{"formula": "clean W(110)", "case": "reaction iPrOH → C3H7O* + H* (by C-H scission; iPrOH = isopropanol), 1.13 nm² supercell, gas pressure 10 Pa", "xc": "transition-state theory on rev-vdW-DF2//r2SCAN+rVV10", "remark": "this method missed its lab check on sticking probabilities; a lower path may exist; with estimated vibrations", "log10 of the rate constant of the reaction from the adsorbed state in s⁻¹ (250 °C)": 7.5}
{"formula": "amorphous Al2O3 surface with an OH density of 7.2 nm⁻²", "case": "reaction Mo(C6H6)2 → Mo(C6H6)* + C6H6 at a full inhibitor layer of aniline (bound by aniline + OH* → C6H6N* + H2O; 4.5 per nm²), 1.11 nm² supercell, gas pressure 10 Pa", "xc": "transition-state theory on rev-vdW-DF2//r2SCAN+rVV10", "remark": "not checked against measurements; a structure isn't fully relaxed; a surface atom is drawn up, over an unknown barrier; from a constrained structure, not a true saddle; one patch of a glass that a learned potential made; the slab has a lower form; with estimated vibrations", "log10 of the rate constant of the reaction from the adsorbed state in s⁻¹ (250 °C)": -77.8}
{"formula": "amorphous SiO2 surface with an OH density of 4.1 nm⁻²", "case": "reaction [C2H3O2]* + Ru(cymene)(chd) → [C2H3O2]Ru(cymene)* + chd (Ru(cymene)(chd) = (1,3-cyclohexadiene)(p-cymene)ruthenium) at a full inhibitor layer of acetic acid (bound by AcOH + OH* → C2H3O2* + H2O; 3.4 per nm²), less one molecule per cell,, 1.45 nm² supercell, gas pressure 10 Pa", "xc": "transition-state theory on HSE06-D3(BJ)//r2SCAN+rVV10", "remark": "not checked against measurements; from a constrained structure, not a true saddle; one patch of a glass that a learned potential made; the slab has a lower form; the true top may be higher; with estimated vibrations", "log10 of the rate constant of the reaction from the adsorbed state in s⁻¹ (250 °C)": -19.8}
{"formula": "clean Mo(110)", "case": "reaction Ru(EtCp)2 → Ru(EtCp)* + EtCp* (Ru(EtCp)2 = bis(ethylcyclopentadienyl)ruthenium) at a full inhibitor layer of acetylacetone (enol) (bound by Hacac → C5H7O2* + ½ H2; 3.3 per nm²), 1.54 nm² supercell, gas pressure 10 Pa", "xc": "transition-state theory on optB88-vdW//r2SCAN+rVV10", "remark": "not checked against measurements; a surface atom is drawn up, over an unknown barrier; from a constrained structure, not a true saddle; its electronic state is in doubt; with estimated vibrations", "log10 of the rate constant of the reaction from the adsorbed state in s⁻¹ (250 °C)": -45.7}
{"formula": "bare Ru(0001)", "case": "reaction C6H9* + H2 → hexyne + H* at a full inhibitor layer of 3-hexyne (bound by hexyne → C6H9* + ½ H2; 3.2 per nm²), 1.57 nm² cell, gas at 10 Pa", "xc": "transition-state theory on rev-vdW-DF2//r2SCAN+rVV10", "remark": "r2SCAN+rVV10 missed its lab check on layers' densities and losses; a barrierless path may exist; a higher saddle may lie on the way", "log10 of the rate constant of the reaction from the adsorbed state in s⁻¹ (250 °C)": 12.3, "log10 of the reverse rate constant in s⁻¹ (250 °C)": 9.0, "log10 of the reaction probability per collision (250 °C)": -11.7}
{"formula": "amorphous HfO2 with 6.7 OH per nm²", "case": "reaction [C2H3O2]* + HfCp2Me2 → Me* + [C2H3O2]Hf(C5H5)2Me* (HfCp2Me2 = bis(cyclopentadienyl)dimethylhafnium) at a full inhibitor layer of acetic acid (bound by AcOH + OH* → C2H3O2* + H2O; 6.7 per nm²), less one molecule per cell,, 1.19 nm² cell, gas at 10 Pa", "xc": "transition-state theory on ωB97M-V//r2SCAN+rVV10", "remark": "not checked against measurements; an unconfirmed saddle; one patch of a glass that a learned potential made; with estimated vibrations", "log10 of the rate constant of the reaction from the adsorbed state in s⁻¹ (250 °C)": -3.0}
{"formula": "NH2/NH-terminated amorphous Si3N4 (4.3 NH2/nm², 4.3 NH/nm²)", "case": "reaction RuO4 → RuO4* (in which the surface's Si-N bond parts) at a full inhibitor layer of butanoic acid (bound by nPrCOOH + NH2* → C4H7O2* + NH3; 4.3 per nm²), less one molecule per cell,, 1.16 nm² supercell, gas pressure 10 Pa", "xc": "transition-state theory on rev-vdW-DF2//r2SCAN+rVV10", "remark": "not checked against measurements; from a constrained structure, not a true saddle; its edge-sharing tetrahedra may be unusually reactive; one patch of a glass that a learned potential made; other bonds change too; the slab has a lower form; with estimated vibrations", "log10 of the rate constant of the reaction from the adsorbed state in s⁻¹ (250 °C)": -32.2}
{"formula": "Si(110):H with one Si–H bond per top-layer atom", "case": "reaction AsH3 → AsH2* + H* (opening one of the surface's Si-Si bonds), 1.25 nm² supercell, gas pressure 10 Pa", "xc": "transition-state theory on HSE06-D3(BJ)//r2SCAN+rVV10", "remark": "r2SCAN+rVV10 missed its lab check on sticking probabilities; with estimated vibrations", "log10 of the rate constant of the reaction from the adsorbed state in s⁻¹ (250 °C)": -7.8}
{"formula": "hydroxylated monoclinic ZrO2(-111), with 4.5 bridging OH per nm²", "case": "reaction O-[C5H13O2Si]* + MoO2Cl2 → O-MoO2Cl* + [C5H13O2Si]Cl* at a full inhibitor layer of trimethoxy(propyl)silane (bound by Si(nPr)(OMe)3 + H* → SiC5H13O2* + CH4O; 2.3 per nm²), less one molecule per cell,, 1.33 nm² cell, gas at 10 Pa", "xc": "transition-state theory on ωB97M-V//r2SCAN+rVV10", "remark": "not checked against measurements; with estimated vibrations", "log10 of the rate constant of the reaction from the adsorbed state in s⁻¹ (400 °C)": -4.2}
{"formula": "amorphous TiO2 with 4.1 OH per nm², carrying the product of O-H* + MoF6 → O-MoF5* + HF (with that O pulled off the surface in the product's settled form)", "case": "reaction MoOF5* + H2 → MoHF5(OH)*, 1.46 nm² supercell, gas pressure 10 Pa", "xc": "transition-state theory on optB88-vdW//r2SCAN+rVV10", "remark": "not checked against measurements; one patch of a glass that a learned potential made; the precursor's own reaction is doubtful; the reference surface relaxed to a lower form; with estimated vibrations", "log10 of the rate constant of the reaction from the adsorbed state in s⁻¹ (250 °C)": -11.9}
{"formula": "clean Co(0001)", "case": "reaction [C5H7O2]* + Hf(NMe2)4 → NMe2* + [C5H7O2]Hf(NMe2)3* (Hf(NMe2)4 = tetrakis(dimethylamido)hafnium) at a full inhibitor layer of acetylacetone (enol) (bound by Hacac → C5H7O2* + ½ H2; 2.7 per nm²), 1.47 nm² supercell, gas pressure 10 Pa", "xc": "transition-state theory on optB88-vdW//r2SCAN+rVV10", "remark": "not checked against measurements; a higher saddle may lie on the way; an unconfirmed saddle; with estimated vibrations", "log10 of the rate constant of the reaction from the adsorbed state in s⁻¹ (250 °C)": -12.8}
{"formula": "clean TiN(100) surface", "case": "reaction Mo(cht)(CO)3 → C10H7MoO3* + H* (by C-H scission, on the surface's metal atoms; Mo(cht)(CO)3 = tricarbonyl(cycloheptatriene)molybdenum) at a full inhibitor layer of butanethiol (bound by BuSH → C4H9S* + ½ H2; 5.6 per nm²), 1.78 nm² supercell, gas pressure 10 Pa", "xc": "transition-state theory on rev-vdW-DF2//r2SCAN+rVV10", "remark": "not checked against measurements; from a constrained structure, not a true saddle; its electronic state is in doubt; other bonds change too; the inhibitors move aside, over an unknown barrier; the reference layer relaxed to a lower form; with estimated vibrations", "log10 of the rate constant of the reaction from the adsorbed state in s⁻¹ (250 °C)": -57.7}